DFT results

We ran an optimally tuned hybrid (PBE-based) on monoclinic KNbO(P2O7) (space group P21/c) and found that its tuned share of exact exchange at short range is 39.4 % and its spread of the Wannier function that it's tuned on is 0.90 Å².
We ran an optimally tuned hybrid (PBE-based) on monoclinic AgAuO2 (space group P21/c) and found that its tuned share of exact exchange at short range is 38.0 % and its spread of the Wannier function that it's tuned on is 0.86 Å².
We ran an optimally tuned hybrid (PBE-based) on orthorhombic Zn2GaO2N (space group Cmc21) and found that its tuned share of exact exchange at short range is 23.8 % and its spread of the Wannier function that it's tuned on is 1.54 Å².
When wolframite-type ScNbO4 (space group P2/c) is calculated with an optimally tuned hybrid (PBE-based), the tuned share of exact exchange at short range is 23.0 % and the spread of the Wannier function that it's tuned on is 1.12 Å².
We ran an optimally tuned hybrid (PBE-based) on orthorhombic KCu2VSe4 (space group Ama2) and found that its tuned share of exact exchange at short range is 25.1 % and its spread of the Wannier function that it's tuned on is 2.54 Å².
When Cu2Ga2Se3S (space group C2) is calculated with an optimally tuned hybrid (PBE-based), the tuned share of exact exchange at short range is 25.6 % and the spread of the Wannier function that it's tuned on is 4.12 Å².
When tetragonal Ga3AlP4 (space group I-42m) is calculated with an optimally tuned hybrid (PBE-based), the tuned share of exact exchange at short range is 23.9 % and the spread of the Wannier function that it's tuned on is 3.33 Å².
When chalcopyrite AgGaS2 is calculated with an optimally tuned hybrid (PBE-based), the tuned share of exact exchange at short range is 27.3 % and the spread of the Wannier function that it's tuned on is 2.11 Å².
We ran an optimally tuned hybrid (PBE-based) on orthorhombic TlCaAsO4·6H2O (space group Pmn21) and found that its tuned share of exact exchange at short range is 29.2 % and its spread of the Wannier function that it's tuned on is 2.79 Å².
We ran an optimally tuned hybrid (PBE-based) on tetragonal TlReO4 and found that its tuned share of exact exchange at short range is 56.4 % and its spread of the Wannier function that it's tuned on is 2.24 Å².
When monoclinic LiCa3Zr3TaO12 (space group P21) is calculated with an optimally tuned hybrid (PBE-based), the tuned share of exact exchange at short range is 26.9 % and the spread of the Wannier function that it's tuned on is 1.14 Å².
When triclinic Ba2V2O7 (space group P-1) is calculated with an optimally tuned hybrid (PBE-based), the tuned share of exact exchange at short range is 23.0 % and the spread of the Wannier function that it's tuned on is 1.07 Å².
We ran an optimally tuned hybrid (PBE-based) on rhombohedral Zn5Se4S (space group R3m) and found that its tuned share of exact exchange at short range is 36.5 % and its spread of the Wannier function that it's tuned on is 3.11 Å².
We ran an optimally tuned hybrid (PBE-based) on cubic RuTeSe (space group P213) and found that its tuned share of exact exchange at short range is 4.9 % and its spread of the Wannier function that it's tuned on is 2.16 Å².
We ran an optimally tuned hybrid (PBE-based) on orthorhombic Mg2GaSbN4 (space group Pmn21) and found that its tuned share of exact exchange at short range is 22.4 % and its spread of the Wannier function that it's tuned on is 1.36 Å².
We ran an optimally tuned hybrid (PBE-based) on orthorhombic Ca3GaAs3 (space group Pnma) and found that its tuned share of exact exchange at short range is 30.0 % and its spread of the Wannier function that it's tuned on is 3.20 Å².
When Tl2MgSnTe4 (space group I-42m) is calculated with an optimally tuned hybrid (PBE-based), the tuned share of exact exchange at short range is 27.6 % and the spread of the Wannier function that it's tuned on is 5.51 Å².
We ran an optimally tuned hybrid (PBE-based) on MgZnO2 (space group Pmc21) and found that its tuned share of exact exchange at short range is 30.7 % and its spread of the Wannier function that it's tuned on is 0.89 Å².
When Ba2Zr7O16 (space group R-3) is calculated with an optimally tuned hybrid (PBE-based), the tuned share of exact exchange at short range is 25.0 % and the spread of the Wannier function that it's tuned on is 1.45 Å².
When Ag3AsSe4 (space group Pmn21) is calculated with an optimally tuned hybrid (PBE-based), the tuned share of exact exchange at short range is 27.3 % and the spread of the Wannier function that it's tuned on is 2.44 Å².
When tetragonal Zn3BeSe4 (space group I-42m) is calculated with an optimally tuned hybrid (PBE-based), the tuned share of exact exchange at short range is 34.9 % and the spread of the Wannier function that it's tuned on is 2.87 Å².
We ran an optimally tuned hybrid (PBE-based) on monoclinic CsH2PO3 (space group P21/c) and found that its tuned share of exact exchange at short range is 36.3 % and its spread of the Wannier function that it's tuned on is 0.98 Å².
When hexagonal BaSi4O9 (space group P-6c2) is calculated with an optimally tuned hybrid (PBE-based), the tuned share of exact exchange at short range is 35.7 % and the spread of the Wannier function that it's tuned on is 0.83 Å².
We ran an optimally tuned hybrid (PBE-based) on hexagonal Ba(SH)I (space group P63mc) and found that its tuned share of exact exchange at short range is 40.3 % and its spread of the Wannier function that it's tuned on is 2.27 Å².
We ran an optimally tuned hybrid (PBE-based) on Al2SbP (space group I-42d) and found that its tuned share of exact exchange at short range is 29.0 % and its spread of the Wannier function that it's tuned on is 3.87 Å².
When orthorhombic HfSnO4 (space group Cmmm) is calculated with an optimally tuned hybrid (PBE-based), the tuned share of exact exchange at short range is 26.0 % and the spread of the Wannier function that it's tuned on is 0.93 Å².
When AgIn2AsS2 (space group Cm) is calculated with an optimally tuned hybrid (PBE-based), the tuned share of exact exchange at short range is 26.9 % and the spread of the Wannier function that it's tuned on is 3.50 Å².
We ran an optimally tuned hybrid (PBE-based) on monoclinic Cd2Sn2AsP3 (space group C2) and found that its tuned share of exact exchange at short range is 20.0 % and its spread of the Wannier function that it's tuned on is 3.77 Å².
When orthorhombic Mg2HgTe3 (space group Imm2) is calculated with an optimally tuned hybrid (PBE-based), the tuned share of exact exchange at short range is 32.6 % and the spread of the Wannier function that it's tuned on is 8.39 Å².
When SrTa2O6 (space group Pnma) is calculated with an optimally tuned hybrid (PBE-based), the tuned share of exact exchange at short range is 24.4 % and the spread of the Wannier function that it's tuned on is 1.12 Å².
When cubic MgZn3S4 (space group P-43m) is calculated with an optimally tuned hybrid (PBE-based), the tuned share of exact exchange at short range is 34.5 % and the spread of the Wannier function that it's tuned on is 2.27 Å².
When hexagonal BaAl(BO3)F2 (space group P-62c) is calculated with an optimally tuned hybrid (PBE-based), the tuned share of exact exchange at short range is 36.5 % and the spread of the Wannier function that it's tuned on is 1.09 Å².